Simulation summary

polar orthorhombic (Pca21) Hf0.5Zr0.5O2 with Al on 9.38% of the cation sites and V on 9.38% of the cation sites, stress-free, one quasi-random Hf13Zr13Al3V3O64 cell, single domain, axis 1 the long one and 3 along the polarization as counted from fluorite / r²SCAN+rVV10 (remark: not checked against measurements) / piezoelectric constant e31 -4.99 C/m² / piezoelectric constant e32 -2.96 C/m² / piezoelectric constant e15 -1.75 C/m² / piezoelectric constant e24 0.87 C/m²
zirconium replacing Hf at the (011) twin boundary in monoclinic HfO2, substituting for Hf 2.2 Å from the boundary plane, charge state 0, 1 solute per 1.13 nm² / r²SCAN (remark: not checked against measurements) / segregation energy from a substitutional site in bulk HfO2 (negative if bound) -0.08 eV
amorphous In-Zn mixed oxide with a molar In-to-Zn ratio of 1:5, O atom (bonded to 4 Zn at 1.92 to 2.12 Å), quenched, defect-free, sample ID 6 / HSE06 on r²SCAN geometries (remark: such values missed their lab check; a learned potential made the glass; the sign means little, as η is near 1) / quadrupole coupling C_Q of ¹⁷O -2.11 MHz
α-cristobalite SiO2(101) surface with 4.9 single silanol groups per nm², band of the Si-O stretch of O bonded to Hf and Si (mixed with the O-C stretch of CH2 bonded to C and O; one mode per cell) at the reacting site after the step O-H* + Hf(OEt)4 → O-Hf(OEt)3* + EtOH, 1.6 nm² surface cell / r²SCAN+rVV10 (remark: not checked against measurements; the product may have lower forms) / infrared intensity (per cell, field normal to the surface) 270 km/mol
N on Si's site near the interface of pseudomorphic Si0.75Ge0.25 on Si(001), 7.2 Å deep in Si, measured from interface 1 / TASK (remark: one site in one model; shallow levels aren't counted) / stable charge with the Fermi level at the VBM of Si0.75Ge0.25 0.00 e / stable charge with the Fermi level at the CBM of Si0.75Ge0.25 -1 e
α-Al2O3 in R-3c, no. 167, C–Mg complex (CAl–MgAl), energetically preferred configuration in each charge state / r²SCAN (remark: not checked against measurements) / relaxation volume (charge -1, Fermi level at the valence band top) 3.7 Å³ / relaxation volume (charge -1, Fermi level at the conduction band bottom) -4.3 Å³
tetragonal GeO2, Sn–vacancy complex (SnGe–VGe), in the lowest-lying minimum on its diffusion path / HSE06 (remark: a rival form or path lies close; not checked against measurements) / lowest principal value of the elastic dipole (positive if it expands the crystal) (charge -4, Fermi level at the valence band top) 21.7 eV / middle principal value of the elastic dipole (positive if it expands the crystal) (charge -4, Fermi level at the valence band top) 27.2 eV / highest principal value of the elastic dipole (positive if it expands the crystal) (charge -4, Fermi level at the valence band top) 33.6 eV
single Mo adatom on Si(100)-(2×1), with one OH and one H on each dimer, and every OH on the same side of the row, allowing chemical reaction with the surface / r²SCAN+rVV10 (remark: this method missed its lab check; may include a change of the surface itself; an atom lies within the surface; it reacts with the surface, and a lower structure may well be missing) / binding energy against the free atom (positive if bound) 3.63 eV